Calculated properties

scalar-relativistic MP2 run on an isolated pair of neutral Tc and Cd atoms, lowest electronic state found, head-on collision, by centre-of-mass energy (remark: not checked against measurements) finished: distance of closest approach (at 1000 eV) = 0.699 Å, distance of closest approach (at 3000 eV) = 0.4985 Å
PBE0-D4//rev-vdW-DF2 run on sublimation 1/4 Zn4(C6H10NO2)4(Me)4(s) → ZnC7H13NO2(g) (C6H10NO2 has SMILES O=C([O-])N1CCCCC1), crystal of discrete molecules packed in P42/n, 2 f.u. in the primitive cell (remark: the same calculation in rev-vdW-DF2 missed its lab check on differences between like compounds) finished: static sublimation energy (no vibrations) = 138.0 kJ/mol, sublimation enthalpy at 298 K (estimated as the static energy minus 2RT) = 133.0 kJ/mol
HSE06 ΔSCF run on amorphous Al2O3 on amorphous InGaZn4O7, Al atom (bonded to 3 O at 1.72 to 1.77 Å and 1 F at 1.84 Å; bonded to the added F; 0.4 Å into the amorphous InGaZn4O7 from the interface) at an O vacancy with added 2 F (charge 0; 0.9 Å into the amorphous Al2O3 from the interface) in a stack (remark: atoms' shifts narrowly missed their lab check; one small model of the interface; the frozen core made Al's shifts 12% off in test molecules) finished: core-level Al 2p binding-energy shift (relative to the same atom without the defect) = 0.82 eV
HSE06 on r2SCAN geometries run on amorphous gallium zinc oxide with an atomic Ga:Zn ratio of 5:1, O atom (bonded to 3 Ga; to 4 Ga without the defect; 2.32 Å from the defect) at an O vacancy (charge 0; the missing O was bonded to 2 Ga and 2 Zn; nearest metals Zn at 1.6 Å, Ga at 1.6 Å, Zn at 2.2 Å, Ga at 2.3 Å and Ga at 3.2 Å) (remark: such values missed their lab check; a learned potential made the glass) finished: quadrupole coupling C_Q of ¹⁷O = 5.63 MHz
r²SCAN run on Al₃Ti (titanium trialuminide) (No. 139), Cl interstitial defect, Strukturbericht D0_22 (remark: not checked against measurements; a host atom left its site as it relaxed) finished: formation energy relative to that of Cl's most stable site (extreme Al-rich limit, where a native defect costs no energy) = 2.58 eV, formation energy relative to that of Cl's most stable site (extreme Ti-rich limit, where a native defect costs no energy) = 2.84 eV, formation energy relative to that of Cl's most stable site (chemical potentials midway between their two extremes) = 2.51 eV
PBEsol run on CoSi₂ (cobalt disilicide) (No. 225), C interstitial defect, with one cobalt atom dislodged from its original site (remark: not checked against measurements) finished: formation energy relative to that of C's most stable site (extreme Co-rich limit, where a native defect costs no energy) = 0.45 eV, formation energy relative to that of C's most stable site (extreme Si-rich limit, where a native defect costs no energy) = 1.30 eV, formation energy relative to that of C's most stable site (chemical potentials midway between their two extremes) = 0.88 eV
ωB97M-V/SMD//B3LYP-D4 with 12 explicit outer waters run on aqueous species VO₂(H₂PO₄)(OH)⁻, tetrahedral, singlet, ligand bound by 1 phosphoryl O, protonated at phosphoryl O ×2; ligand, in any protonation state: phosphate finished: total intrinsic atomic orbital charge on the outer waters = -0.11 e
r²SCAN run on Al3Y (P63/mmc), interstitial Al (remark: another form has nearly the same energy) finished: relaxation volume (288-site supercell) = 26.5 Å³, distance from the defect atom to the nearest Al atom = 2.41 Å
r2SCAN-D4//PBE0-D3(BJ) run on gas-phase reaction AlMe2(NEt2) → AlHMe2 + EtN=CHMe (remark: not checked against measurements) finished: reaction enthalpy at 298 K = 166.6 kJ/mol
rev-vdW-DF2 run on the reaction Ru(Me-amd)2(CO)2* + H* → Ru(Me-amd)(CO)2* + HMe-amd* on Ru/Si-terminated CsCl-type RuSi(110), HMe-amd: N,N'-dimethylacetamidine, Me-amd: N,N'-dimethylacetamidinate (remark: this method puts whole depositions too far uphill) finished: reaction energy (each species adsorbed separately) = -2.64 eV
LAK + Boltzmann transport with a constant mean free path run on TiAs (titanium monoarsenide) (No. 194), cell and coordinates from the r²SCAN meta-GGA (remark: not checked against measurements) finished: transverse orbital magnetoresistance Δρ/ρ (averaged over three axes, with field times mean free path at 100 T nm) = 2.7 %, transverse orbital magnetoresistance Δρ/ρ (averaged over three axes, with field times mean free path at 1000 T nm) = 61 %, longitudinal orbital magnetoresistance Δρ/ρ (averaged over three axes, with field times mean free path at 100 T nm) = 1.5 %, longitudinal orbital magnetoresistance Δρ/ρ (averaged over three axes, with field times mean free path at 1000 T nm) = 21 %
HSE06 ΔSCF on r2SCAN+rVV10 geometries run on α-cristobalite SiO₂(101) with 4.9 Q³ silanols/nm², C atom (in a molecule with no bond to the surface; bonded to 3 H and C) of intact adsorbed EtOH, adsorbate coverage of 0.61 per nm² (remark: not checked against measurements) finished: core-level C 1s binding-energy shift (relative to C bonded to 3 H and C in gaseous EtOH) = 0.18 eV
ωB97M-V//ωB97X-D3(BJ) run on the gas-phase dissociation CuH(vtms)⁺ (rearranged) → CuH + SiMe3(vinyl)⁺, vtms: vinyltrimethylsilane (remark: not checked against measurements) finished: dissociation energy at 0 K = 2.77 eV
ωB97M-V//ωB97X-D3(BJ) run on dissociative attachment of a free electron to POBr₃ (gas phase, products POBr₂⁻ and Br) (remark: not checked against measurements) finished: thermochemical threshold energy at 0 K = -1.07 eV
r²SCAN run on amorphous indium gallium oxide with an atomic In:Ga ratio of 3:1, O atom (neighbours In at 2.12 Å (which has 5 O), In at 2.13 Å (5 O), In at 2.21 Å (5 O), In at 2.44 Å (6 O); 1.59 Å from the defect) at an O vacancy (charge +2; the missing O was bonded to 3 In; nearest metals In at 2.3 Å, In at 2.4 Å, In at 2.5 Å, In at 2.8 Å and Ga at 3.7 Å) (remark: such values missed their lab check; a learned potential made the glass) finished: quadrupole coupling C_Q of ¹⁷O = -2.79 MHz, field-gradient asymmetry η = 0.21
PBEsol ΔSCF on r2SCAN+rVV10 geometries run on distorted cubic TaN(100) without adsorbates, surface Ta atom (bonded to 5 N, and to N of the adsorbate; 0.6 Å below the adsorbate-free surface's top heavy atom; one of 2 alike) beside intact adsorbed SiMe2(NMe2)2, adsorbate coverage of 0.65 per nm² (remark: its lab check passed, but had no case like this; the thin slab distorts; the surface is metastable, as it has a lower form; partly dissociated, with a bond stretched by over 18%; the slab is probably too thin, so it may be 0.4 eV off) finished: core-level Ta 4f7/2 binding-energy shift (relative to the substrate's own line) = -0.24 eV